Calculations on a nitrogen atom occupying an oxygen lattice site (N_O) in ferroelectric orthorhombic HfO2 (charge +2, at a 3-fold site of O, C1 symmetry, local vibrational mode: the only one, mainly a stretch of O-N) with r2SCAN meta-GGA (remark: its lab check passed, but had no case like this) yield a harmonic wavenumber of 951 cm-1, a harmonic wavenumber (¹⁵N in place of ¹⁴N at the defect's N) of 934 cm-1 and a harmonic wavenumber (¹⁸O in place of ¹⁶O at an O 1.41 Å from the defect's N) of 928 cm-1. Calculations on the band of the torsion of OH bonded to Si (one mode per cell) at the reacting site after the step Hf-O-H* + ZnEt2 → Hf-O-ZnEt* + C2H6 (earlier: HfCl4 binds at O-H and loses Cl as HCl, then H2O replaces the grafted group's Cl with OH, releasing HCl (three times)) on Q³ α-cristobalite SiO2(101) surface (4.9 SiOH nm⁻²) (1.6 nm² cell) with rev-vdW-DF2 (remark: such values missed their lab check in r2SCAN+rVV10; the product may have lower forms) yield a harmonic wavenumber of 916 cm-1. With GGA-PBEsol, we obtain for the band of the rock of CH3 bonded to N (the highest in wavenumber of 3 such; one mode per cell) at the reacting site after the step SiMe3(NMe2) → SiMe3* + NMe2* on W(110)-(2×1)-O with O in threefold hollows at half-monolayer coverage (1.1 nm² cell) (remark: such values missed their lab check in r2SCAN+rVV10; the product may have lower forms) a harmonic wavenumber of 1159 cm-1. Calculations on the band of the antisymmetric stretch of H bonded to Mo and Si (mixed with the symmetric stretch of H bonded to Mo and Si; one mode per cell) at the reacting site before the step SiH2* → SiH* + H* (earlier: SiH4 dissociates at its bond to H, then the fragment gives H to the face) on bare Mo(110) surface (1.1 nm² cell) with rev-vdW-DF2 (remark: such values missed their lab check in r2SCAN+rVV10) yield a harmonic wavenumber of 1027 cm-1. Calculations on the band of the symmetric Mo-F stretch of F bonded to Ir and Mo (mixed with the skeletal bend at Mo bonded to five F and Ir; the higher in wavenumber of 2 such; one mode per cell) at the reacting site after the step MoF6 → MoF5* + F* on bare Ir(111) surface (1.0 nm² cell) with r²SCAN+rVV10 (remark: such values missed their lab check in r2SCAN+rVV10; the product may have lower forms) yield a harmonic wavenumber of 357 cm-1. With PBEsol at r²SCAN's lattice, we obtain for C on O's site next to Hf on Zr's site in monoclinic ZrO2 (P21/c) (charge +4, at a 3-fold site of O, C1 symmetry, local vibrational mode: the 3rd highest of 3) (remark: its lab check passed, but had no case like this; the structure may be metastable in r2SCAN; may lie within the host's longitudinal optical band) a harmonic wavenumber of 824 cm-1. Calculations on the sulfur–hydrogen complex (S_P–H_i) in GaP (charge 0, C3v symmetry, local vibrational mode: the 3rd highest of 3 found about its light atoms, 2-fold degenerate, in a phonon gap) with HSE06 at r²SCAN's lattice (remark: its lab check passed, but had no case like this) yield a harmonic wavenumber (64-site cell, one k-point) of 302 cm-1. With PBEsol at r²SCAN's lattice, we obtain for W on Hf's site next to interstitial H in HfZrO4 (Pc) (polar orthorhombic phase, Hf and Zr in alternate (001) planes, charge -2, C1 symmetry, local vibrational mode: the 2nd highest of 3) a harmonic wavenumber of 1278 cm-1. With GGA-PBEsol, we obtain for the band of the symmetric C-H stretch of CH3 bonded to N (one mode per cell) at the reacting site after the step O-H* + Hf(NMe2)4 → O-Hf(NMe2)3* + HNMe2 on MgO(111) bearing 13.1 bridging OH per nm² (0.9 nm² cell) (remark: such values missed their lab check in r2SCAN+rVV10; the product may have lower forms) a harmonic wavenumber of 2836 cm-1. Calculations on the scandium–oxygen complex (Sc_Si–O_i) in 4H-SiC (4H polytype, charge +1, C1 but nearly Cs symmetry, local vibrational mode: the highest of 2, mainly a stretch of C-O) with HSE06 at r²SCAN's lattice (remark: the ground state's spin is unsure) yield a harmonic wavenumber of 1259 cm-1. Calculations on the indium–nitrogen complex (In_Sn–N_O) in cassiterite (SnO2) (charge +4, C1 symmetry, local vibrational mode: the 2nd highest of 4, mainly a stretch of O-N) with HSE06 at r²SCAN's lattice (remark: its lab check passed, but had no case like this) yield a harmonic wavenumber of 1281 cm-1. With r²SCAN+rVV10, we obtain for a gain peak (mostly the symmetric N-H stretch of weakly hydrogen-bonded NH2 bonded to Si) in the infrared difference spectrum (after less before, reacting groups only, field normal to the surface, 20 cm-1 line width) of the step N-H* + SiMe3(NMe2) → N-SiMe3* + HNMe2 on a-Si3N4 with NH2 and NH surface densities of 4.3 and 4.3 nm⁻² (1.2 nm² cell) (remark: such values missed their lab check in r2SCAN+rVV10; one small patch, and a learned potential made the glass; the product may have lower forms) a harmonic wavenumber of 3421 cm-1.